Computed values

[r2SCAN] orthorhombic InY3O6 (Cmc21): centroid of the Y-projected phonon DOS = 192 cm⁻¹, centroid of the In-projected phonon DOS = 166 cm⁻¹, centroid of the O-projected phonon DOS = 405 cm⁻¹